First-principles data

1. Ni8 Rh1 Ta2 (C2/m, #12): HSE06 theoretical band gap E_g 0.00 eV
2. Mg2La3Sn (Cmmm), +2.4% uniaxial strain along [010]: r2SCAN cell length a 5.403 Å, lattice parameter b 16.58 Å, c-axis length 4.211 Å, calculated density 5.143 g/cc, average nearest-neighbor distance 3.405 Å, minimum first-shell coordination distance d_min of La 3.392 Å
3. Be2 F5 K1 (C2, #5), uniaxial [001] strain of +0.5%: HSE06 cell volume per atom 13.8 Å^3/atom
4. Cr8 Hf2 Nb1 Ta1 (P-4m2, #115): PBEsol single-crystal elastic constant C33 336.5 GPa, single-crystal elastic constant C44 91.20 GPa, VRH Poisson's ratio 0.334, longitudinal wave velocity of the polycrystalline aggregate 5.743 km/s, transverse acoustic velocity v_T in polycrystalline form 2.866 km/s, Debye temperature from elastic constants 398.4 K